Calculated properties

| Compound | Case | Method | Remark | Result |
|---|---|---|---|---|
| amorphous Si3N4 surface with 4.3 NH2 nm⁻² and 4.3 NH nm⁻² | reaction [C8H17O3P]H* + Ru(EtCp)2 → [C8H17O3P]Ru(EtCp)* + EtCpH (Ru(EtCp)2 = bis(ethylcyclopentadienyl)ruthenium) at a full inhibitor layer of octylphosphonic acid (bound by OctPO3H2 + NH2* → PC8H18O3* + NH3; 4.3 per nm²), supercell area of 1.16 nm² | r2SCAN+rVV10 | not checked against measurements; from a constrained structure, not a true saddle; its edge-sharing tetrahedra may be unusually reactive; one patch of a glass that a learned potential made; the slab has a lower form | transition-state energy (relative to the separated reactants) 7.06 eV; activation barrier (from the adsorbed state) 7.68 eV |
| amorphous HfO2 surface with an OH density of 6.7 nm⁻² | reaction O-H* + HfCp(NMe2)3 → O-Hf(C5H5)(NMe2)2* + HNMe2 (HfCp(NMe2)3 = (cyclopentadienyl)tris(dimethylamido)hafnium) at a full inhibitor layer of octylphosphonic acid (bound by OctPO3H2 + OH* → PC8H17O3* + H* + H2O; 5.0 per nm²), supercell area of 1.19 nm² | rev-vdW-DF2//r2SCAN+rVV10 | not checked against measurements; a structure isn't fully relaxed; from a constrained structure, not a true saddle; one patch of a glass that a learned potential made; the reference layer relaxed to a lower form | transition-state energy (relative to the separated reactants) 17.93 eV; activation barrier (from the adsorbed state) 18.50 eV; shift of the transition-state energy by the inhibitor (inhibited less uninhibited surface, each at its best site) 19.34 eV |